DFT results

With BEEF-vdW, we obtain for the (100) surface of RuCo4Ni2 (I4mm) (5.0 Å film) (remark: doubtful: the cells may differ in a second way, such as a distortion that only some of them made, so their differences needn't come from the stated change) a total magnetic moment per atom of 1.18 μ_B/atom.